DFT results

Crystal & System & Method & Remark & Result \\
\hline
TiN(111) capped with a complete NH layer in place of the next N layer & reaction N-H* + HfCp(NMe2)3 → N-Hf(NMe2)3* + CpH (HfCp(NMe2)3 = (cyclopentadienyl)tris(dimethylamido)hafnium), 0.93 nm² surface unit cell, gas-phase pressure of 10 Pa & transition-state theory on rev-vdW-DF2//r2SCAN+rVV10 & this method missed its lab check on sticking probabilities; crowded by its periodic images; with estimated vibrations & log10 of the forward rate constant from the adsorbed state (s⁻¹) at 250 °C -11.0 \\
bare (110) face of molybdenum & reaction Ru(tmm)(CO)3 → Ru(tmm)(CO)2* + CO* (Ru(tmm)(CO)3 = tricarbonyl(trimethylenemethane)ruthenium) at a full inhibitor layer of bis(dimethylamino)dimethylsilane (bound by SiMe2(NMe2)2 → SiC6H17N2* + ½ H2; 2.0 per nm²), 1.54 nm² surface unit cell, gas-phase pressure of 10 Pa & transition-state theory on r2SCAN+rVV10 & not checked against measurements; from a constrained structure, not a true saddle; the inhibitors move aside, over an unknown barrier; the rate leaves out the wait in a deeper state, so may be far too fast; the top may be a constrained point on the way into the layer; with estimated vibrations & log10 of the forward rate constant from the adsorbed state (s⁻¹) at 250 °C 10.2 \\
OH-terminated amorphous HfO$_{2}$ (6.7 OH nm⁻²) & reaction HfCl4 → HfCl3* + Cl* at a full inhibitor layer of FC6H4NH2 (bound by FC6H4NH2 + OH* → C6H5NF* + H2O; 3.3 per nm²), less one molecule per cell,, 1.19 nm² surface unit cell, gas-phase pressure of 10 Pa & transition-state theory on optB88-vdW//r2SCAN+rVV10 & not checked against measurements; one patch of a glass that a learned potential made; with estimated vibrations & log10 of the forward rate constant from the adsorbed state (s⁻¹) at 250 °C 0.4 \\
a-Si$_{3}$N$_{4}$ with an areal density of 4.3 per nm² for NH$_{2}$ and 4.3 per nm² for NH & reaction [C6H12BO2]* + Ru(tmm)(CO)3 → [C6H12BO2]Ru(tmm)(CO)2* + CO (Ru(tmm)(CO)3 = tricarbonyl(trimethylenemethane)ruthenium) at a full inhibitor layer of pinacolborane (bound by HBpin + H* → BC6H12O2* + H2; 1.7 per nm²), less one molecule per cell,, 1.16 nm² surface unit cell, gas-phase pressure of 10 Pa & transition-state theory on HSE06-D3(BJ)//r2SCAN+rVV10 & not checked against measurements; its edge-sharing tetrahedra may be unusually reactive; one patch of a glass that a learned potential made; the slab has a lower form; with estimated vibrations & log10 of the forward rate constant from the adsorbed state (s⁻¹) at 250 °C -6.8 \\
OH-terminated amorphous Al$_{2}$O$_{3}$ (7.2 OH nm⁻²) & reaction O-H* + Si3H8 → O-SiH(SiH3)2* + H2, 1.11 nm² surface unit cell, gas-phase pressure of 10 Pa & transition-state theory on r2SCAN+rVV10 & this method missed its lab check on sticking probabilities; a higher saddle may lie on the way; an unconfirmed saddle; an upper limit; from a constrained structure, not a true saddle; includes a surface proton's move; one patch of a glass that a learned potential made; other bonds change too; the slab has a lower form & log10 of the forward rate constant from the adsorbed state (s⁻¹) at 250 °C 1.5 \\
bare (0001) face of ruthenium & reaction TiI4 → TiI3* + I* at a full inhibitor layer of butanethiol (bound by BuSH → C4H9S* + ½ H2; 5.7 per nm²), 1.57 nm² surface unit cell, gas-phase pressure of 10 Pa & transition-state theory on rev-vdW-DF2//r2SCAN+rVV10 & not checked against measurements; from a constrained structure, not a true saddle; its electronic state is in doubt; the inhibitors move aside, over an unknown barrier; the top may be a constrained point on the way into the layer; with estimated vibrations & log10 of the forward rate constant from the adsorbed state (s⁻¹) at 400 °C -19.4 \\
a-MoO$_{3}$ with 4.1 OH/nm² (Mo native oxide model) & reaction O-H* + Ru(EtCp)(NC4H4) → O-Ru(NC4H4)* + EtCpH (Ru(EtCp)(NC4H4) = (ethylcyclopentadienyl)(pyrrolyl)ruthenium), 1.46 nm² surface unit cell, gas-phase pressure of 10 Pa & transition-state theory on r2SCAN+rVV10 & this method missed its lab check on sticking probabilities; one patch of a glass that a learned potential made & log10 of the forward rate constant from the adsorbed state (s⁻¹) at 250 °C -1.7 \\
dried a-SiO$_{2}$ with strained, exposed Si sites and 1.4 free OH/nm² & reaction Ru(tmm)(CO)3 → Ru(tmm)(CO)2* + CO (Ru(tmm)(CO)3 = tricarbonyl(trimethylenemethane)ruthenium) at a full inhibitor layer of (dimethylamino)trimethylsilane (bound by SiMe3(NMe2) → SiC3H9* + C2H6N*; 0.7 per nm²), 1.45 nm² surface unit cell, gas-phase pressure of 10 Pa & transition-state theory on rev-vdW-DF2//r2SCAN+rVV10 & not checked against measurements; one patch of a glass that a learned potential made; the slab has a lower form; with estimated vibrations & log10 of the forward rate constant from the adsorbed state (s⁻¹) at 250 °C -2.0 \\
amorphous WO3 with 4.1 OH per nm² (a model of tungsten's native oxide) & reaction Ru(EtCp)(dmpd) → C14H19Ru* + H* (by C-H scission; Ru(EtCp)(dmpd) = (2,4-dimethylpentadienyl)(ethylcyclopentadienyl)ruthenium), 1.46 nm² cell, gas at 10 Pa & transition-state theory on HSE06-D3(BJ)//r2SCAN+rVV10 & r2SCAN+rVV10 missed its lab check on sticking probabilities; an upper limit; from a constrained structure, not a true saddle; one patch of a glass that a learned potential made; with estimated vibrations & log10 of the forward rate constant from the adsorbed state (s⁻¹) at 250 °C -11.6 \\
bare (110) face of tungsten & reaction HfCp(OMe)3 → Hf(C5H5)(OMe)2* + OMe* (HfCp(OMe)3 = (cyclopentadienyl)trimethoxohafnium) at a full inhibitor layer of acetic acid (bound by AcOH → C2H3O2* + ½ H2; 7.4 per nm²), less one molecule per cell,, 1.48 nm² surface unit cell, gas-phase pressure of 10 Pa & transition-state theory on r2SCAN+rVV10 & not checked against measurements; from a constrained structure, not a true saddle; the inhibitors move aside, over an unknown barrier; with estimated vibrations & log10 of the forward rate constant from the adsorbed state (s⁻¹) at 250 °C -25.3 \\
bare (111) face of copper & reaction [C4H9S]* + HfI4 → I* + [C4H9S]HfI3 at a full inhibitor layer of butanethiol (bound by BuSH → C4H9S* + ½ H2; 6.1 per nm²), less one molecule per cell,, 1.48 nm² surface unit cell, gas-phase pressure of 10 Pa & transition-state theory on rev-vdW-DF2//r2SCAN+rVV10 & not checked against measurements; from a constrained structure, not a true saddle; with estimated vibrations & log10 of the forward rate constant from the adsorbed state (s⁻¹) at 250 °C -3.1; log10 of the reactive sticking coefficient at 250 °C -16.6 \\
disordered RuO$_{2}$ layer on Ru(0001), with 3.8 OH per nm² (a model of ruthenium's native oxide) & reaction hexyne → C6H10* (in which its C bonds to the surface's O; hexyne = 3-hexyne), 1.57 nm² surface unit cell, gas-phase pressure of 10 Pa & transition-state theory on optB88-vdW//r2SCAN+rVV10 & r2SCAN+rVV10 missed its lab check on sticking probabilities; its electronic state is in doubt; one patch of a glass that a learned potential made; with estimated vibrations & log10 of the forward rate constant from the adsorbed state (s⁻¹) at 250 °C 5.5 \\